Simulation summary

| compound | case | method | remark | site-to-site standard deviation of the vertical transition level (+1 → 0) relative to the valence band maximum [eV] | site-to-site standard deviation of the vertical transition level (0 → -1) relative to the valence band maximum [eV] | site-to-site standard deviation of the vertical transition level (-1 → 0) relative to the valence band maximum [eV] | site-to-site standard deviation of the vertical transition level (-1 → -2) relative to the valence band maximum [eV] | site-to-site standard deviation of the vertical transition level (-2 → -1) relative to the valence band maximum [eV] |
|---|---|---|---|---|---|---|---|---|
| a-Si2N2O | Ir incorporated on the Si site | HSE06 | this method missed its lab check in oxides; a learned potential made the glass | 0.33 | 0.41 | 0.62 | 0.61 | 0.64 |